Formula & Symmetry & System & Method & Result \\
\hline
tetragonal F$_6$KSb & P4$_2$/mcm & at 5 GPa & PET-OMat-S (machine-learned potential) & volume 15.1 Å³/atom \\
tetragonal intermetallic NbNiAl$_2$ & I-4m2 & on the lattice of NbRuAl2 & PBE & net spin moment 0.00 μB/atom \\
Si7C3Ge4 & Imm2 & at 2.5 GPa & PBEsol & cell parameter a 3.499 Å; unit-cell edge length b 3.505 Å; unit-cell parameter c 35.29 Å; crystal density 4.014 g/cm^3; mean nearest-neighbor separation 2.119 Å; minimum distance from Ge to its nearest neighbors 2.287 Å \\
tetragonal Ba$_4$KOSb$_3$ & I4/mcm & - & PBE & volume 37.1 Å³/atom \\